Q: What does PBEsol on HSE06 geometries give for the As_Si–F_i center in diamond cubic silicon (charge +1, spin 1/2, about Cs symmetry, nucleus: Si with 4 Si at 2.34 to 2.35 Å, 5.59 Å from the atom with the most spin) (remark: this charge is never the stable one; probably depends on the cell's size)?
A: The Voronoi spin population of the atom is 0.012 electrons.

Task: estimate the r2SCAN on HSE06 geometries result for C on O's site in monoclinic HfO2 [P21/c] (charge +3, spin 1/2, on the O site with 3 Hf at a mean 2.08 Å, about C1 symmetry, nucleus: Hf with 6 O at 2.02 to 2.28 Å and 1 C at 2.45 Å, 2.45 Å from the atom with the most spin).
Answer: Voronoi spin population of the atom 0.050 electrons

Task: estimate the PBEsol on HSE06 geometries result for interstitial C in alpha-quartz SiO2 [P3221] (charge -1, spin 1/2, about C1 symmetry, nucleus: Si with 5 O at 1.64 to 1.84 Å, 3.01 Å from the atom with the most spin).
Answer: Voronoi spin population of the atom 0.015 electrons

Task: estimate the DD-PBE0 on HSE06 geometries result for an O_C center in 3C-silicon carbide (3C polytype, charge +1, spin 1/2, about Td symmetry, nucleus: Si with 4 C at 1.87 to 1.89 Å, 3.09 Å from the atom with the most spin, mean of 12 alike) (remark: the cell is far too small for this state).
Answer: Voronoi spin population of the atom 0.010 electrons

Q: What does DD-PBE0 on HSE06 geometries give for a N_Si center in β-silicon nitride (charge +2, spin 1/2, about Cs symmetry, nucleus: Si with 4 N at 1.72 to 1.73 Å, 1.72 Å from the atom with the most spin, the lower in isotropic coupling's size of 2 such)?
A: The Voronoi spin population of the atom is 0.011 electrons.